DFT results

Formula; Case; Theory; Remark; ⁶⁷Zn C_Q [MHz]
amorphous InGaZnO4 of low density (5.53 g/cm³); "Zn atom (bonded to 5 O; to 4 O without the defect; 3.63 Å from the defect) at interstitial H (charge -1; as H on metal; nearest metals Zn at 1.7 Å, Ga at 1.8 Å, Zn at 2.2 Å, Ga at 2.9 Å and Ga at 3.1 Å)"; HSE06 on r²SCAN geometries; "such values missed their lab check; a learned potential made the glass; usually not the lowest form at this charge"; -26.2